Computed values

PBEsol predicts that Al3InSnO8 (Cm) has a ΔH_f of -2.4 eV atom⁻¹.
HSE06 predicts that KCuO (I4/mmm) has a ΔH_f of -1.0 eV atom⁻¹.